First-principles data

Within HSE, the CoNbGe2 (1 0 0) surface (space group P4/nmm, no. 129) (film thickness 12.9 Å) is found to have a calculated band gap of 0.0 eV.
In3Ga3Al2P2As6 (space group C2) was studied in HSE, where its calculated band gap equals 1.4 eV.
A 2D form of ZnBi2F12 (space group P-1, no. 2) (number of layers: 2) was studied in HSE06+D3(BJ), where its calculated band gap equals 4.4 eV.
Within sX-LDA, Sr2CdO3 (space group Immm, no. 71) is found to have a calculated band gap of 3.0 eV.
Within HSE, Mn2Pt5Zn (space group Pbam, no. 55) is found to have a calculated band gap of 0.0 eV.
SrSeO3 (space group P21/m) was studied in WC, where its calculated band gap equals 3.9 eV.
A slab cut parallel to the (010) plane of Ag2PdF4 (around 9 Å in thickness, indices relative to the ordered structure's axes, outermost F exchanged for Br) was studied in BLYP, where its calculated band gap equals 1.1 eV.
HfSc3Zn2Al6 (space group R3m, no. 160) was studied in MS0, where its calculated band gap equals 0.0 eV.